First-principles data

- amorphous HfO2 with 6.7 OH per nm², reaction O-H* + Hf(MeCp)2Me(OMe) → O-Hf(MeCp)2(OMe)* + CH4 (Hf(MeCp)2Me(OMe) = methoxo(methyl)bis(methylcyclopentadienyl)hafnium) at a full inhibitor layer of ethanol (bound by EtOH + OH* → C2H5O* + H2O; 5.9 per nm²), 1.19 nm² cell: r2SCAN+rVV10 (remark: not checked against measurements; a surface atom is drawn up, over an unknown barrier; one patch of a glass that a learned potential made) reaction energy from the separated reactants to the adsorbed products -0.07 eV, E(separated products) − E(separated reactants) 0.13 eV